Calculated properties

With r²SCAN + dilute-defect thermodynamics, we obtain for tantalum disilicide (P6$_{2}$22) (0.2 at.% excess Si) (remark: this method missed its lab check on diffusion in compounds; a lower path may exist) a Q$_{eff}$ for basal-plane diffusion via Ta vacancies at 300 °C, E$_{f}$ + E$_{m}$ of 5.51 eV, a Q$_{eff}$ ⊥ c (300 °C, Si antisite-vacancy pair, formation + migration) of 4.98 eV, an effective E$_{a}$ of diffusion by the divacancy mechanism at 300 °C, basal plane, sum of formation and migration energies of 5.92 eV and an effective activation energy of diffusion perpendicular to the c axis at 300 °C, Ta interstitial mechanism, formation and migration included of 9.92 eV.